When Au2NiIn (space group I4/mmm) (in the unit cell of Au2AgIn) is calculated with r2SCAN meta-GGA, the D(E) averaged from about 0.2 eV below to about 0.2 eV above E_F is 0.546 states/eV per atom, the average v_F is 7.283 10⁵ m/s and the largest local spin magnetic moment μ_spin is 0.000 Bohr magnetons.

We ran DFT (PBEsol) on NbTi3C2 (space group Pm) (remark: without LO-TO splitting) and found that its ω_max(Γ) is 678 cm⁻¹.

We ran PET-OMat-S (machine-learned potential) on YTiRu2 (space group P4/mmm) and found that its lowest zone-centre optic mode frequency (negative when imaginary) is 111.0 cm⁻¹.

When zinc telluride (+3% shear deformation between [110] and [001]) is calculated with HSE06 hybrid DFT, the computed band gap is 2.12 eV. Experiment gives unstrained ZnTe (zincblende, F-43m) a band gap of 2.28 eV (300 K).

We ran DFT-LDA on SrCaAu2P2 (space group Imm2) and found that its volume is 20.8 Å^3/atom.

When Sn5Ge2Si3 (space group R3m) is calculated with r2SCAN meta-GGA, the enthalpy of formation is 0.19 eV atom⁻¹.

When Ti6PdIn (space group Pm-3) is calculated with PET-MAD-S 1.6 (machine-learned potential), the bulk modulus B_0 is 116 GPa.

We ran optB88-vdW on IrB4 (space group R-3m) and found that its D(E) averaged from about 0.2 eV below to about 0.2 eV above E_F is 0.338 states/eV per atom.

When MgLaCu2 (space group Fm-3m) (+2.4% (111) biaxial strain) is calculated with DFT (PBEsol) (remark: doubtful), the strain energy per atom is 3.601 meV per atom.

We ran DFT-LDA on Cu2CdSnSe3Te (space group Cm) and found that its computed band gap is 0.00 eV.

We ran vdW-DF-cx on WInO4 (space group Cmmm) (+2% (001) biaxial strain) and found that its D(E) averaged from about 0.2 eV below to about 0.2 eV above E_F is 0.205 states/eV per atom, its strain energy per atom is 8.299 meV per atom and its average in-plane stress (tensile positive) is 5.381 GPa.

When NaAg3ZrSe4 (space group P-43m) is calculated with HSE06 hybrid DFT, the computed band gap is 2.14 eV.

We ran DFT (PBEsol) on double perovskite strontium aluminum tantalate (space group Fm-3m) and found that its volume is 11.7 Å^3/atom.

When MgZn2O3 (space group Cmc2_1) is calculated with r2SCAN meta-GGA, the ρ_calc is 4.760 g/cm³, the mean nearest-neighbour (NN) spacing is 1.966 Å, the lattice parameter a is 9.732 Å, the b is 5.619 Å, the lattice parameter c is 5.182 Å and the average distance from the O site to its 4 nearest neighbors is 1.973 Å.

When Sr2SbCl (space group R-3m) is calculated with AM05, the lowest zone-centre optic mode frequency (negative when imaginary) is 71.99 cm⁻¹.

When La2PdNiSb2 (space group P-6m2) is calculated with HSE06 hybrid DFT, the computed band gap is 0.00 eV.

We ran DFT (PBEsol) on RuPSe (space group P2_1/c) (in the unit cell of RuAsSe) and found that its computed min. direct gap is 0.799 eV.

We ran r2SCAN meta-GGA on CuBTeSe (space group Cc) and found that its lowest zone-centre optic mode frequency (negative when imaginary) is 74.77 cm⁻¹, its one-third of the trace of the high-frequency dielectric tensor is 10.16 and its n_∞ (orientational average) is 3.187.

We ran r2SCAN+D3(BJ)+SOC on BaZnGa (space group Imm2) (on the lattice of SrZnGa) and found that its computed band gap is 0.00 eV.

We ran DFT (PBEsol) on Li3Pb (space group Fm-3m) (at 3 GPa) (remark: without LO-TO splitting) and found that its ω_max(Γ) is 379 cm⁻¹.

We ran HSEsol+SOC on chalcopyrite ZGP (+1% (110) biaxial strain, out-of-plane dimension fixed) and found that its computed min. direct gap is 1.971 eV, its strain energy per atom is 2.644 meV per atom and its average in-plane stress (tensile positive) is 2.114 GPa. Experiment gives unstrained ZnGeP2 (chalcopyrite, I-42d) a smallest direct gap of 2.37 eV (300 K, A transition, pseudodirect material).

We ran r2SCAN meta-GGA on Ga5P2As2Sb (space group R3m) (+1% (10-10) biaxial strain) and found that its volume is 23.2 Å^3/atom.

When CaLaZnIn (space group Imm2) is calculated with PBEsol+SOC, the D(E) averaged from about 0.4 eV below to about 0.4 eV above E_F is 0.604 states/eV per atom.

We ran MACE-MPA-0 (machine-learned potential) on Ta2Hf2Ru (space group I4/mmm) and found that its elastic modulus C44 is 73.54 GPa, its Voigt-Reuss-Hill Poisson ratio ν_VRH is 0.361, its longitudinal sound velocity v_l (polycrystalline) is 3.962 km/s, its speed of sound (shear waves, polycrystal) is 1.849 km/s and its Debye temperature Θ_D from the average sound velocity is 233.1 K.

When Al3B2As5 (space group R3m) is calculated with DFT-LDA, the enthalpy of formation is -0.11 eV atom⁻¹.

When Cd3HgTe4 (space group R3m) (+2.25% strain applied along the [1-100] axis) is calculated with Stillinger-Weber (force field), the volume is 34.2 Å^3/atom.

When Ta2Nb3V (space group R-3m) is calculated with PET-OMat-S (machine-learned potential), the enthalpy of formation is 0.09 eV atom⁻¹.

We ran r2SCAN meta-GGA on HfV2Al3In (space group Fmm2) and found that its ρ_calc is 6.883 g/cm³, its mean nearest-neighbour (NN) spacing is 2.638 Å, its lattice parameter a is 5.189 Å, its b is 9.486 Å, its lattice parameter c is 9.334 Å and its average distance from In to its 9 nearest neighbors is 2.769 Å.

We ran HSE12s+SOC on Ti2WAl3 (space group P2/m) and found that its computed band gap is 0.00 eV.

We ran MACE-MPA-0 (machine-learned potential) on Mg2Sc2Ni (space group I4/mmm) (+1% (001) biaxial strain) and found that its lowest zone-centre optic mode frequency (negative when imaginary) is 95.37 cm⁻¹.

We ran DFT (PBEsol) on K2SrSnTe4 (space group I-42m) (-1.5% strain applied along the [100] axis) (remark: doubtful) and found that its ε(0) is 11.9.

When Si2CN4 (space group Aea2) (+1.2% strain applied along the [100] axis) is calculated with DFT (PBEsol), the volume is 13.5 Å^3/atom.